Relaxed structures from a DFT study of a Ga vacancy near the interface of SiO2 on GaN(1-100)

They can include metastable forms and reference structures, such as a clean host or a free molecule. Learned potentials proposed many of the starting structures, and made any amorphous part.

A periodic cell (Ga79H4N80O70Si35, charge +1), relaxed in r2SCAN:
268
Lattice="12.7344 0 0 0 10.3688 0 -0.7418 0.9081 25.2844" pbc="T T T"
N 10.904 4.711 0.409
Ga 10.927 2.743 0.588
N 4.585 4.854 0.624
Ga 10.948 7.946 0.64
Ga 1.408 8.054 0.594
N 10.87 9.9 0.648
N 1.482 10.044 0.591
Ga 1.433 2.811 0.659
N 7.721 4.62 0.697
N 1.413 4.762 0.65
Ga 7.747 8.028 0.695
Ga 4.608 2.9 0.793
Ga 4.561 8.073 0.798
N 4.641 10.026 0.822
N 7.719 9.996 0.912
Ga 7.736 2.72 0.962
Ga 12.497 5.437 1.447
Ga 12.541 0.246 1.488
N 12.542 2.2 1.55
Ga 9.349 5.373 1.53
Ga 6.178 5.439 1.647
Ga 2.98 5.494 1.584
N 9.353 7.321 1.617
N 12.562 7.386 1.578
Ga 9.372 0.215 1.73
Ga 3.001 0.292 1.682
N 3 2.243 1.671
N 9.426 2.162 1.738
N 2.932 7.434 1.669
N 6.171 7.382 1.683
Ga 6.161 0.274 1.837
N 6.122 2.213 1.834
N 12.52 4.8 3.329
Ga 12.54 2.845 3.396
N 2.978 4.819 3.426
N 9.347 4.788 3.408
Ga 12.545 8.012 3.411
N 12.541 9.974 3.371
Ga 2.98 2.865 3.487
N 6.157 4.809 3.49
Ga 2.949 8.034 3.496
Ga 6.162 8.007 3.521
Ga 9.35 7.972 3.458
N 9.358 9.929 3.533
N 2.976 9.991 3.493
Ga 6.151 2.863 3.606
Ga 9.369 2.852 3.559
N 6.156 9.956 3.611
N 10.983 2.137 4.235
Ga 1.36 5.439 4.33
Ga 10.956 5.413 4.322
Ga 10.977 0.229 4.392
Ga 1.362 0.254 4.364
N 1.373 2.213 4.364
N 7.775 2.19 4.448
Ga 7.77 5.43 4.388
Ga 4.551 5.452 4.396
N 1.363 7.386 4.409
N 4.545 7.396 4.423
N 7.767 7.37 4.417
N 10.964 7.386 4.372
Ga 7.776 0.229 4.458
Ga 4.544 0.253 4.457
N 4.541 2.208 4.452
Ga 1.337 2.851 6.19
N 1.368 4.798 6.182
N 4.556 4.8 6.234
N 7.752 4.787 6.227
N 10.937 4.99 6.176
Ga 1.372 8.014 6.246
Ga 10.95 7.98 6.234
N 1.365 9.97 6.206
N 10.943 9.951 6.228
Ga 7.777 2.843 6.264
Ga 4.545 2.854 6.259
Ga 4.545 8.02 6.266
Ga 7.752 8 6.257
N 7.752 9.946 6.273
N 4.542 9.971 6.274
N 2.949 2.196 7.141
Ga 2.95 5.434 7.139
Ga 12.519 5.406 7.145
N -0.088 2.134 7.218
N 6.145 2.193 7.165
Ga 6.16 5.427 7.156
Ga 9.349 5.385 7.16
N -0.194 7.385 7.208
N 2.953 7.386 7.201
N 6.144 7.376 7.17
N 9.356 7.364 7.163
Ga 2.938 10.609 7.162
Ga 6.149 10.604 7.166
Ga 9.357 10.606 7.17
Ga 12.517 10.604 7.155
N 9.179 2.12 7.295
Ga -0.262 2.841 8.972
Ga 2.947 2.837 8.966
Ga 6.162 2.836 8.998
Ga 9.337 2.833 9.039
N -0.228 4.79 8.99
N 2.946 4.791 8.969
N 6.163 4.787 8.993
N 9.345 4.778 9.007
Ga 6.138 8.011 9.012
Ga 9.366 7.998 9.002
N 9.349 9.947 9.003
N -0.216 9.952 8.995
N 2.946 9.969 8.991
N 6.14 9.962 8.986
Ga -0.186 8.003 9.069
Ga 2.949 8.021 9.061
N 1.359 2.173 9.861
N 4.553 2.18 9.863
Ga 1.363 5.448 9.913
Ga 4.551 5.435 9.88
Ga 7.758 5.397 9.948
N 7.755 7.349 9.867
Ga 1.368 10.577 9.936
Ga 4.544 10.588 9.909
Ga 7.732 10.617 9.883
Ga 10.935 10.597 9.921
N 7.719 2.203 9.979
N 10.923 2.19 9.953
Ga 10.922 5.405 9.96
N 4.543 7.386 9.981
N 10.949 7.355 9.96
N 1.396 7.393 10.084
Ga 1.356 2.868 11.646
Ga 4.544 2.841 11.669
N 1.349 4.825 11.721
N 4.551 4.796 11.681
Ga 7.766 8.025 11.656
N 10.939 9.944 11.734
N 4.523 9.951 11.729
N 7.714 9.97 11.68
Ga 7.703 2.829 11.842
Ga 10.929 2.841 11.794
N 7.776 4.769 11.808
N 10.899 4.787 11.808
Ga 10.95 7.994 11.786
N 1.374 9.925 11.763
Ga 4.566 8.014 11.853
Ga 1.403 8.001 12.029
N 2.937 2.213 12.515
N -0.175 2.138 12.618
N 6.24 7.326 12.617
Ga 9.315 10.575 12.606
N 6.074 2.131 12.728
N 9.328 2.139 12.66
Ga 2.974 5.406 12.66
Ga 6.135 5.371 12.665
N 9.313 7.413 12.658
Ga -0.215 10.54 12.705
Ga 6.128 10.539 12.674
Ga 2.953 10.61 12.706
Ga -0.225 5.362 12.763
Ga 9.335 5.433 12.822
N -0.25 7.314 12.915
N 3.089 7.361 13.11
H 9.364 2.409 13.646
Si 2.877 2.851 14.168
O 2.867 4.437 14.157
O 5.968 4.397 14.19
O 6.082 9.53 14.194
O 9.151 9.767 14.201
H 2.875 10.258 14.19
Si 0.022 2.749 14.255
Si 5.741 2.824 14.34
O -0.193 4.332 14.261
Si 6.363 7.958 14.267
Si 9.21 8.171 14.269
O -0.224 9.607 14.276
Si 12.146 8.067 14.528
O 9.478 5.026 14.59
O 1.494 2.276 14.781
O 4.254 2.333 14.82
Si 3.62 7.472 14.899
O 7.82 7.588 14.898
O 5.198 7.07 14.954
O 10.6 7.748 14.95
O 11.63 1.916 15.057
O 6.656 2.132 15.438
O 3.669 8.919 15.677
O 0.165 7.372 15.765
O 2.841 6.438 15.856
Si 9.361 4.706 16.166
O 7.899 4.121 16.49
Si 11.366 2.29 16.608
O 10.391 3.545 16.617
Si 7.272 2.689 16.822
O 8.255 1.468 17.132
O 9.597 5.882 17.247
O 0.047 2.709 17.253
Si 3.892 9.173 17.289
O 10.781 1.032 17.429
Si 0.095 7.588 17.386
Si 2.782 6.415 17.492
O 0.396 9.169 17.57
O 2.791 10.303 17.656
O 1.242 6.591 17.951
O 3.63 7.715 17.963
O 5.288 9.637 17.994
O 6.309 2.951 18.073
Si 9.357 1.071 18.203
O 3.421 5.099 18.172
O 11.473 7.294 18.191
Si 1.431 9.993 18.484
Si 10.113 6.538 18.626
Si 0.43 2.508 18.811
O 9.03 10.016 18.809
O 0.808 0.969 19.079
O 1.637 3.473 19.132
O 8.936 7.505 19.158
O 9.391 2.233 19.334
Si 3.107 4.014 19.347
O 4.147 2.79 19.363
Si 5.734 2.554 19.52
Si 5.631 9.846 19.596
O 11.93 2.943 19.737
O 1.822 9.002 19.674
O 6.049 1.016 19.848
O 10.435 5.588 19.926
Si 8.551 8.897 19.852
O 6.936 8.976 20.051
Si 10.587 2.39 20.42
O 4.308 9.552 20.509
O 6.368 3.425 20.74
O 3.16 4.648 20.824
Si 2.913 8.764 20.82
O 3.296 7.214 20.878
O 10.898 0.908 20.953
O 8.166 5.325 21.166
O 5.489 5.847 21.227
O 9.421 9.098 21.227
Si 9.768 5.072 21.317
O 10.09 3.49 21.49
Si 6.686 4.792 21.537
Si 3.887 5.888 21.517
O 12.065 8.982 21.773
Si 10.72 9.908 21.789
O 2.077 9.135 22.145
O 10.357 5.764 22.7
Si 0.595 9.284 22.78
O 3.491 5.814 23.101
O 0.34 10.875 23.104
O 6.687 4.674 23.168
O 10.556 10.427 23.312
O 2.658 0.91 23.838
O 8.238 11.048 23.826
O 8.275 6.608 23.942
O 5.463 11.101 23.891
Si 9.884 6.471 24.085
O 5.645 6.838 24.136
Si 1.118 1.296 24.244
Si 6.903 5.855 24.241
O 0.556 8.428 24.151
Si 9.773 1.042 24.281
O 0.81 2.861 24.347
O 10.114 2.609 24.367
Si 4.05 6.643 24.356
O 10.445 7.931 24.362
Si 4.057 1.321 24.495
O 4.12 2.917 24.541
O 3.488 8.123 24.515
H 7.057 8.747 24.467
Si 6.896 1.183 24.55
O 7.026 2.76 24.686
H 0.706 6.013 24.97

A periodic cell (Ga79H4N80O70Si35, charge +2, net moment 1 μB), relaxed in r2SCAN:
268
Lattice="12.7344 0 0 0 10.3688 0 -0.7418 0.9081 25.2844" pbc="T T T"
N 10.901 4.7 0.397
Ga 10.92 2.733 0.562
Ga 1.422 2.805 0.625
N 1.411 4.755 0.636
N 4.582 4.846 0.616
Ga 10.944 7.937 0.616
Ga 1.404 8.045 0.576
N 10.865 9.89 0.632
N 1.48 10.034 0.575
N 7.717 4.612 0.682
Ga 7.748 8.02 0.661
Ga 4.608 2.894 0.754
Ga 4.56 8.067 0.787
N 4.635 10.019 0.813
Ga 7.747 2.708 0.919
N 7.71 9.988 0.888
Ga 12.488 5.43 1.423
Ga 12.537 0.237 1.452
N 12.541 2.191 1.531
Ga 9.348 5.367 1.506
N 2.997 2.235 1.647
Ga 6.181 5.438 1.621
Ga 2.977 5.494 1.562
N 9.346 7.311 1.596
N 12.562 7.375 1.56
Ga 9.36 0.211 1.694
Ga 2.995 0.279 1.66
N 9.419 2.158 1.72
N 2.928 7.431 1.668
N 6.171 7.378 1.677
Ga 6.161 0.262 1.813
N 6.123 2.204 1.81
N 12.522 4.792 3.317
N 12.551 9.961 3.34
Ga 3.003 2.874 3.43
Ga 12.539 2.853 3.35
N 2.977 4.823 3.425
N 9.346 4.784 3.397
Ga 9.362 7.96 3.426
Ga 12.535 7.997 3.384
Ga 6.13 2.874 3.55
Ga 9.378 2.86 3.507
N 6.159 4.815 3.489
Ga 2.95 8.038 3.484
Ga 6.164 8.01 3.504
N 9.347 9.919 3.499
N 2.974 9.998 3.491
N 6.155 9.963 3.606
N 10.984 2.09 4.192
Ga 1.349 0.234 4.343
N 1.365 2.202 4.345
Ga 10.956 5.385 4.349
Ga 1.344 5.467 4.292
N 10.965 7.349 4.328
Ga 10.976 10.521 4.339
Ga 7.786 0.211 4.431
Ga 4.545 0.257 4.444
N 7.792 2.183 4.441
Ga 4.552 5.466 4.389
Ga 7.787 5.458 4.35
N 1.361 7.403 4.411
N 4.546 7.406 4.423
N 7.769 7.387 4.418
N 4.542 2.223 4.459
Ga 1.631 2.975 6.018
Ga 7.502 2.969 6.1
N 10.953 9.813 6.14
N 1.374 4.819 6.182
N 4.558 4.815 6.244
N 7.753 4.814 6.231
N 10.942 4.869 6.172
Ga 10.958 7.863 6.19
Ga 1.359 8.017 6.249
N 1.337 10.02 6.215
Ga 4.55 2.869 6.27
Ga 4.546 8.043 6.257
Ga 7.768 8.005 6.258
N 4.541 9.999 6.273
N 7.78 9.998 6.278
Ga 9.412 5.382 7.142
Ga 12.469 5.388 7.138
Ga 9.442 10.426 7.124
Ga 12.44 10.439 7.136
N 2.926 2.207 7.152
N 6.169 2.203 7.18
Ga 2.959 5.483 7.161
Ga 6.151 5.478 7.176
N -0.181 7.369 7.222
N 2.953 7.422 7.201
N 6.146 7.414 7.169
N 9.35 7.364 7.174
Ga 2.932 10.605 7.17
Ga 6.155 10.599 7.17
N 10.286 1.907 7.54
N 11.528 1.92 7.54
Ga 2.932 2.87 8.99
Ga 6.165 2.872 9.022
N -0.24 4.8 9.008
N 2.942 4.817 8.974
N 6.166 4.815 8.995
N 9.358 4.79 9.011
Ga 6.138 8.034 9.025
Ga 9.372 8.002 9.006
N -0.239 9.979 9.005
N 2.939 9.993 8.993
N 6.142 9.987 8.987
N 9.368 9.984 8.999
Ga -0.188 8.005 9.078
Ga 2.946 8.043 9.075
Ga 9.411 2.887 9.203
Ga 12.398 2.893 9.163
N 1.32 2.188 9.833
N 4.549 2.204 9.851
N 7.756 2.218 9.933
Ga 1.36 5.473 9.932
Ga 4.549 5.461 9.894
N 7.76 7.374 9.871
Ga 4.54 10.608 9.919
Ga 7.739 10.626 9.886
Ga 7.762 5.426 9.954
Ga 10.923 5.436 10.008
N 4.543 7.408 9.982
N 10.947 7.379 9.983
Ga 1.359 10.584 9.951
Ga 10.934 10.606 10.003
N 1.393 7.414 10.09
N 10.911 2.205 10.175
Ga 1.359 2.875 11.665
Ga 4.542 2.856 11.672
N 1.348 4.835 11.729
N 4.554 4.811 11.68
Ga 7.769 8.046 11.669
N 4.522 9.968 11.727
N 7.724 9.993 11.68
Ga 7.709 2.845 11.849
N 7.784 4.782 11.797
Ga 10.953 8.004 11.827
N 1.368 9.945 11.767
N 10.938 9.949 11.79
N 10.901 4.816 11.855
Ga 4.563 8.033 11.867
Ga 10.926 2.874 11.977
Ga 1.406 8.024 12.054
N 2.941 2.229 12.517
N 6.242 7.34 12.613
N -0.143 2.15 12.676
N 6.082 2.143 12.702
N 9.295 2.156 12.745
Ga 2.977 5.423 12.668
Ga 6.139 5.389 12.664
N 9.305 7.43 12.675
Ga 6.126 10.549 12.676
Ga 2.953 10.619 12.732
Ga 9.309 10.591 12.652
Ga -0.21 5.381 12.805
Ga -0.202 10.554 12.751
Ga 9.325 5.457 12.851
N -0.243 7.329 12.937
N 3.086 7.375 13.112
H 9.242 2.403 13.736
Si 2.91 2.863 14.178
O 2.902 4.449 14.159
O 6.004 4.406 14.178
O 6.081 9.535 14.189
O 9.127 9.775 14.234
H 2.878 10.271 14.204
Si 0.067 2.759 14.314
Si 5.774 2.835 14.328
O -0.167 4.341 14.294
Si 6.357 7.962 14.273
Si 9.2 8.18 14.296
O -0.208 9.611 14.309
O 9.457 5.016 14.603
Si 12.15 8.075 14.559
O 1.543 2.297 14.827
O 4.293 2.34 14.808
O 5.193 7.061 14.939
Si 3.618 7.478 14.918
O 7.81 7.586 14.909
O 10.598 7.758 14.958
O 11.665 1.911 15.081
O 6.713 2.134 15.397
O 3.688 8.919 15.691
O 0.157 7.361 15.786
O 2.833 6.443 15.865
Si 9.351 4.696 16.183
O 7.891 4.116 16.525
Si 11.365 2.28 16.628
O 10.372 3.52 16.606
Si 7.279 2.667 16.819
O 8.26 1.445 17.125
O 9.616 5.876 17.245
O 0.037 2.723 17.271
Si 3.894 9.172 17.305
O 10.784 1.015 17.438
Si 0.093 7.589 17.41
Si 2.779 6.413 17.507
O 0.394 9.172 17.572
O 2.791 10.302 17.661
O 6.279 2.895 18.044
O 1.24 6.591 17.969
O 3.63 7.712 17.974
O 5.29 9.635 18.007
Si 9.355 1.048 18.205
O 3.416 5.091 18.174
O 11.47 7.301 18.212
Si 1.429 9.998 18.487
Si 10.114 6.529 18.634
Si 0.423 2.513 18.828
O 9.028 9.992 18.807
O 0.809 0.974 19.082
O 1.62 3.488 19.155
O 8.924 7.481 19.16
O 9.38 2.212 19.332
O 4.128 2.764 19.343
Si 3.104 4.001 19.346
Si 5.715 2.536 19.506
Si 5.628 9.836 19.612
O 1.813 9.004 19.677
O 11.917 2.933 19.75
O 6.039 1.007 19.872
O 10.437 5.569 19.923
Si 8.544 8.876 19.853
O 6.932 8.965 20.061
Si 10.573 2.372 20.422
O 4.306 9.529 20.52
O 6.349 3.44 20.705
O 3.188 4.62 20.828
Si 2.906 8.748 20.815
O 3.268 7.192 20.862
O 10.888 0.889 20.95
O 8.163 5.321 21.155
O 5.491 5.867 21.22
O 9.416 9.074 21.227
Si 9.761 5.053 21.309
O 10.068 3.47 21.491
Si 6.678 4.796 21.514
Si 3.887 5.881 21.503
O 12.06 8.958 21.765
Si 10.715 9.885 21.78
O 2.074 9.111 22.147
O 10.354 5.744 22.692
Si 0.589 9.26 22.768
O 6.677 4.678 23.149
O 3.49 5.807 23.091
O 0.329 10.852 23.093
O 10.552 10.403 23.306
O 2.651 0.883 23.823
O 8.231 11.039 23.809
O 8.274 6.606 23.938
O 5.45 11.074 23.873
Si 9.882 6.461 24.067
O 5.638 6.84 24.139
O 0.55 8.406 24.143
Si 1.114 1.28 24.22
Si 6.898 5.854 24.221
Si 9.767 1.03 24.258
O 10.112 2.595 24.349
O 0.814 2.846 24.327
Si 4.044 6.639 24.34
O 10.453 7.915 24.349
H 7.044 8.741 24.438
Si 6.882 1.172 24.521
Si 4.05 1.302 24.472
O 4.103 2.898 24.517
O 3.472 8.113 24.514
O 6.989 2.746 24.651
H 0.706 6.014 24.957

A periodic cell (Ga79H4N80O70Si35, charge +2, net moment 1 μB), relaxed in r2SCAN:
268
Lattice="12.7344 0 0 0 10.3688 0 -0.7418 0.9081 25.2844" pbc="T T T"
N 10.901 4.659 0.408
Ga 10.911 2.687 0.545
N 4.575 4.816 0.644
Ga 10.938 7.897 0.634
Ga 1.403 8.012 0.593
N 10.858 9.846 0.623
N 1.475 10.002 0.597
Ga 1.418 2.77 0.674
N 7.72 4.577 0.708
N 1.402 4.721 0.675
Ga 7.744 7.981 0.687
Ga 4.601 2.862 0.817
Ga 4.556 8.039 0.805
N 4.626 9.992 0.838
N 7.699 9.95 0.897
Ga 7.74 2.67 0.952
Ga 12.527 0.196 1.445
Ga 12.477 5.389 1.438
N 12.512 2.146 1.541
Ga 9.35 5.314 1.523
Ga 6.179 5.405 1.645
Ga 2.974 5.464 1.594
N 9.355 7.263 1.637
N 12.551 7.336 1.596
Ga 9.353 0.167 1.681
Ga 2.988 0.259 1.688
N 9.427 2.111 1.707
N 2.98 2.212 1.702
N 6.169 7.348 1.694
N 2.922 7.403 1.685
Ga 6.157 0.24 1.834
N 6.126 2.18 1.855
Ga 12.437 2.743 3.372
N 9.37 4.692 3.439
N 12.505 4.717 3.361
Ga 12.529 7.973 3.416
N 12.524 9.947 3.351
Ga 9.511 2.72 3.514
Ga 2.954 2.848 3.504
N 2.966 4.801 3.452
N 6.169 4.79 3.509
Ga 9.364 7.931 3.457
Ga 2.946 8.019 3.5
Ga 6.166 7.989 3.52
N 9.366 9.898 3.503
N 2.963 9.98 3.514
Ga 6.18 2.843 3.611
N 6.161 9.942 3.625
Ga 10.966 0.288 4.282
Ga 10.953 5.33 4.298
Ga 1.35 5.431 4.334
Ga 1.34 0.233 4.359
Ga 7.793 0.21 4.44
N 1.284 2.193 4.381
Ga 4.554 5.444 4.401
Ga 7.785 5.414 4.384
N 10.963 7.274 4.42
N 1.35 7.383 4.422
N 4.545 7.39 4.431
N 7.779 7.36 4.429
Ga 4.545 0.251 4.455
N 4.543 2.209 4.466
N 7.867 2.172 4.452
N 10.952 9.997 6.134
Ga 1.293 2.898 6.17
Ga 7.834 2.89 6.224
N 1.343 4.822 6.201
N 4.556 4.812 6.25
N 7.776 4.813 6.243
Ga 10.957 8.012 6.212
N 1.32 10.025 6.226
Ga 4.549 2.862 6.271
Ga 1.353 8.035 6.253
Ga 4.547 8.046 6.263
Ga 7.777 8.023 6.26
N 4.544 10.003 6.282
N 7.808 10.008 6.288
N 10.928 4.417 6.401
N 10.925 3 6.679
Ga 9.437 0.274 7.122
Ga 12.454 0.271 7.128
N 2.873 2.234 7.123
N 6.234 2.232 7.143
N 9.691 2.392 7.144
N 12.168 2.396 7.119
Ga 2.954 5.468 7.145
Ga 2.93 0.271 7.16
Ga 6.167 0.267 7.157
Ga -0.191 5.412 7.214
Ga 9.324 5.406 7.223
Ga 6.158 5.462 7.158
N 2.942 7.421 7.195
N 6.158 7.413 7.161
N 9.394 7.357 7.154
N 12.508 7.367 7.201
N 9.371 10.039 8.95
Ga 2.944 2.881 8.958
Ga 6.172 2.884 8.982
N -0.229 4.842 9.044
N 2.943 4.835 8.971
N 6.173 4.834 8.991
Ga 6.139 8.056 9.009
Ga 9.376 8.058 8.989
N -0.228 10.029 8.955
N 2.945 10.01 8.982
N 6.148 10.005 8.974
Ga 9.373 2.914 9.122
Ga 12.463 2.913 9.076
N 9.352 4.835 9.053
Ga -0.187 8.057 9.062
Ga 2.953 8.065 9.061
N 1.341 2.213 9.828
N 4.56 2.225 9.83
N 7.756 2.246 9.922
Ga 1.383 5.509 9.942
Ga 4.554 5.479 9.881
N 7.77 7.411 9.853
Ga 1.37 10.611 9.934
Ga 4.547 10.63 9.901
Ga 10.942 10.645 9.939
Ga 7.739 10.655 9.866
N 10.927 2.237 10.003
Ga 7.746 5.463 9.97
Ga 10.927 5.485 10.011
N 4.546 7.428 9.97
N 10.95 7.43 9.963
N 1.39 7.451 10.074
Ga 1.37 2.906 11.643
Ga 4.549 2.881 11.65
N 4.558 4.836 11.673
N 1.357 4.866 11.73
Ga 7.774 8.075 11.655
N 1.371 9.971 11.75
N 4.528 9.992 11.712
N 7.729 10.02 11.66
N 10.944 9.993 11.738
Ga 7.709 2.874 11.825
N 7.781 4.813 11.804
N 10.905 4.84 11.833
Ga 10.957 8.046 11.808
Ga 10.938 2.897 11.857
Ga 4.568 8.058 11.852
Ga 1.409 8.053 12.043
N 2.947 2.254 12.496
N -0.157 2.183 12.621
N 6.247 7.367 12.601
Ga 9.318 10.622 12.614
N 6.087 2.171 12.691
N 9.322 2.187 12.667
Ga 2.985 5.447 12.668
Ga 6.136 5.413 12.667
N 9.315 7.458 12.659
Ga -0.203 10.586 12.717
Ga 2.958 10.645 12.714
Ga 6.13 10.578 12.658
Ga -0.209 5.407 12.79
Ga 9.331 5.479 12.843
N -0.245 7.358 12.921
N 3.09 7.401 13.103
H 9.321 2.457 13.654
Si 2.903 2.881 14.157
O 5.992 4.427 14.18
O 2.896 4.467 14.155
O 6.086 9.568 14.174
O 9.147 9.81 14.2
H 2.88 10.29 14.184
Si 0.047 2.783 14.27
Si 5.766 2.854 14.318
O -0.178 4.365 14.275
Si 6.363 7.996 14.258
Si 9.208 8.215 14.276
O -0.221 9.645 14.278
Si 12.149 8.108 14.542
O 9.465 5.027 14.592
O 1.522 2.311 14.777
O 4.283 2.354 14.791
O 5.2 7.094 14.927
Si 3.623 7.506 14.909
O 7.818 7.624 14.892
O 10.599 7.787 14.948
O 11.654 1.929 15.043
O 6.696 2.147 15.392
O 3.686 8.942 15.689
O 0.161 7.4 15.77
O 2.842 6.463 15.851
Si 9.361 4.697 16.17
O 7.901 4.116 16.51
Si 11.369 2.276 16.6
O 10.387 3.525 16.597
Si 7.278 2.673 16.808
O 8.254 1.445 17.108
O 9.622 5.873 17.237
O 0.046 2.695 17.25
Si 3.892 9.184 17.305
O 10.78 1.008 17.399
Si 0.09 7.602 17.399
Si 2.779 6.425 17.492
O 0.392 9.181 17.585
O 2.789 10.311 17.672
O 1.237 6.597 17.947
O 6.289 2.906 18.042
O 3.625 7.722 17.97
O 5.288 9.642 18.007
Si 9.356 1.041 18.177
O 3.415 5.104 18.163
O 11.468 7.304 18.2
Si 1.431 10.001 18.502
Si 10.114 6.529 18.625
Si 0.426 2.511 18.812
O 9.03 9.983 18.776
O 0.812 0.977 19.098
O 1.622 3.492 19.128
O 8.914 7.475 19.141
O 9.389 2.195 19.315
O 4.133 2.782 19.337
Si 3.101 4.013 19.334
Si 5.719 2.544 19.501
Si 5.627 9.843 19.611
O 11.916 2.936 19.728
O 1.819 9.004 19.689
Si 8.544 8.875 19.829
O 6.035 1.014 19.868
O 10.435 5.577 19.922
O 6.935 8.973 20.052
Si 10.578 2.366 20.406
O 4.308 9.534 20.526
O 6.355 3.438 20.706
O 3.173 4.633 20.818
Si 2.91 8.752 20.831
O 10.903 0.888 20.949
O 3.279 7.199 20.89
O 8.162 5.322 21.163
O 5.488 5.855 21.242
O 9.427 9.068 21.196
Si 9.76 5.048 21.304
O 10.066 3.464 21.471
Si 6.68 4.788 21.524
Si 3.883 5.875 21.517
O 12.068 8.949 21.763
Si 10.722 9.875 21.761
O 2.073 9.114 22.162
O 10.352 5.724 22.698
Si 0.585 9.249 22.78
O 3.487 5.782 23.105
O 0.314 10.837 23.119
O 6.687 4.652 23.159
O 10.531 10.364 23.291
O 2.64 0.868 23.846
O 8.212 11.01 23.815
O 5.431 11.051 23.891
O 8.274 6.573 23.963
Si 9.882 6.429 24.078
Si 9.754 0.989 24.248
Si 1.104 1.26 24.245
Si 6.898 5.818 24.244
O 5.636 6.8 24.17
O 0.541 8.39 24.155
O 10.111 2.552 24.334
O 0.798 2.824 24.366
Si 4.039 6.602 24.364
O 10.46 7.878 24.372
Si 6.867 1.146 24.533
Si 4.037 1.283 24.502
O 3.47 8.079 24.535
H 7.085 8.69 24.468
O 4.088 2.877 24.568
O 6.973 2.718 24.674
H 0.694 5.971 24.992
